DFT results

A free-standing 2D crystal of Sb₂SeTe₂ (No. 166) (3-layer slab) was studied in PBE+D3(BJ) (remark: doubtful), where its conduction band minimum below the vacuum level equals 4.2 eV. A free-standing 2D crystal of Bi₂Sb₂S₃Te₃ was studied in GGA-PBEsol, where its conduction band minimum below the vacuum level equals 4.8 eV.